HSE run on HfO2 (space group Pca21), Er on Hf's site (remark: the host's gap may be too narrow; not checked against measurements; 4f levels left out) finished: transition level above valence band (+1/-1) = 0.75 eV, transition level below conduction band (+1/-1) = 5.33 eV
DD-RSH-CAM + a hydrogenic model with r²SCAN's band mass run on CdI2-type hafnium disulphide, Mg in an interstitial position (remark: a lower state may be missing; this method missed its lab check) finished: transition level above valence band (+2/+1) = 1.95 eV, transition level below conduction band (+2/+1) = 0.10 eV, transition level above valence band (+1/0) = 2.02 eV, transition level below conduction band (+1/0) = 0.02 eV